monoclinic Ti2CoNiSi2 (P2_1/m, #11) by WC (remark: doubtful: the average over energy may be far from the value at the Fermi level itself, and can even change the other way) => density of electronic states g(E) within roughly 0.4 eV on either side of the Fermi level 0.723 states/eV per atom
rhombohedral V2CoNiSi8 (R3m, #160), +2% (0001) biaxial strain by r²SCAN => density of electronic states g(E) within roughly 0.4 eV on either side of the Fermi level 0.441 states/eV per atom
tetragonal Fe6CoNi5 (P4/mmm, #123) by PBEsol (remark: doubtful: the average over energy may be far from the value at the Fermi level itself, and can even change the other way) => density of electronic states g(E) within roughly 0.4 eV on either side of the Fermi level 0.889 states/eV per atom
trigonal NbSi5C6 (P3m1, #156), -0.8% (0001) biaxial strain by PBE => density of electronic states g(E) within roughly 0.4 eV on either side of the Fermi level 0.199 states/eV per atom
monoclinic WMoSe2Te2 (Pm, #6), shear strain of +1.8% between the [100] and [010] directions by PBE+D3(BJ) => density of electronic states g(E) within roughly 0.4 eV on either side of the Fermi level 0.308 states/eV per atom, elastic strain energy 1.280 meV/atom, shear stress σ_s 1.028 GPa
monoclinic ZrTi5N6 (C2/m, #12), +1% (001) biaxial strain by r²SCAN => density of electronic states g(E) within roughly 0.4 eV on either side of the Fermi level 0.421 states/eV per atom, elastic strain energy 3.118 meV/atom, half-trace of the in-plane stress tensor (compression negative) 5.180 GPa
rock salt cadmium(II) oxide by LDA (remark: doubtful) => density of electronic states g(E) within roughly 0.4 eV on either side of the Fermi level 0.052 states/eV per atom
tetragonal Hf2NbTiO8 (P-42m, #111) by PBE (remark: doubtful: the run may have ended in a false, metastable or unconverged electronic or spin state) => density of electronic states g(E) within roughly 0.4 eV on either side of the Fermi level 0.339 states/eV per atom, largest local spin magnetic moment μ_spin 0.000 Bohr magnetons
C5Si7 (P3m1), at 3 GPa by vdW-DF => density of electronic states g(E) within roughly 0.4 eV on either side of the Fermi level 0.175 states/eV per atom
orthorhombic Fe2Co3Ni3 (Pmc2_1, #26), shear strain of +5.4% between the [001] and [010] directions by LDA => density of electronic states g(E) within roughly 0.4 eV on either side of the Fermi level 1.018 states/eV per atom, spin polarization near E_F -31.19 %, largest local spin magnetic moment μ_spin 2.635 Bohr magnetons
hexagonal Ta5P6 (P6_3/mcm, #193) by PW91 => density of electronic states g(E) within roughly 0.4 eV on either side of the Fermi level 0.397 states/eV per atom
hexagonal HfMn2 (P6_3/mmc, #194), -2% (11-20) biaxial strain by LAK => density of electronic states g(E) within roughly 0.4 eV on either side of the Fermi level 1.067 states/eV per atom
trigonal Sn4C9Si3 (P3m1, #156) by rev-vdW-DF2 => density of electronic states g(E) within roughly 0.4 eV on either side of the Fermi level 0.161 states/eV per atom
cubic Pt3Cd7 (Im-3m, #229), lattice parameters set to Pt3In7 values by PW91 => density of electronic states g(E) within roughly 0.4 eV on either side of the Fermi level 0.386 states/eV per atom
hexagonal AlB2As3 (P-6m2, #187), 2 GPa by revPBE+D3(BJ) => density of electronic states g(E) within roughly 0.4 eV on either side of the Fermi level 0.258 states/eV per atom
hexagonal WNbAlN3 (P-62m, #189) by vdW-DF-cx => density of electronic states g(E) within roughly 0.4 eV on either side of the Fermi level 0.281 states/eV per atom
orthorhombic Si7C6Ge (Imm2, #44), under uniaxial strain of +1.6% in the [001] direction, other dimensions fixed by PBE => density of electronic states g(E) within roughly 0.4 eV on either side of the Fermi level 0.075 states/eV per atom, elastic strain energy 2.654 meV/atom, uniaxial stress (+ tensile, − compressive) 4.883 GPa
monoclinic Co3NiSi8 (C2/m, #12), -0.5% (001) biaxial strain by PBEsol => density of electronic states g(E) within roughly 0.4 eV on either side of the Fermi level 0.263 states/eV per atom, elastic strain energy 0.592 meV/atom, half-trace of the in-plane stress tensor (compression negative) -1.358 GPa
monoclinic Ti2NbN3 (C2/m, #12) by LDA => density of electronic states g(E) within roughly 0.4 eV on either side of the Fermi level 0.438 states/eV per atom
orthorhombic Mo3ReS8 (Imm2, #44) by PBE => density of electronic states g(E) within roughly 0.4 eV on either side of the Fermi level 0.238 states/eV per atom
Fe3Co3S8 (R-3m), +3% biaxial strain in the (0001) plane, other dimensions held by LDA => density of electronic states g(E) within roughly 0.4 eV on either side of the Fermi level 0.961 states/eV per atom, spin polarization near E_F -29.96 %, largest local spin magnetic moment μ_spin 1.620 Bohr magnetons
monoclinic HfZr2CN2 (C2/m, #12), +1% (001) biaxial strain by PBE => density of electronic states g(E) within roughly 0.4 eV on either side of the Fermi level 0.278 states/eV per atom
orthorhombic In3PSb2 (Fmm2, #42) by SCAN (remark: doubtful: the cell's symmetry or starting geometry may have kept it from a lower structure) => density of electronic states g(E) within roughly 0.4 eV on either side of the Fermi level 0.526 states/eV per atom
monoclinic TaWMo2N2 (P2_1/m, #11), +1.5% uniaxial deformation along [100] by rev-vdW-DF2 => density of electronic states g(E) within roughly 0.4 eV on either side of the Fermi level 0.328 states/eV per atom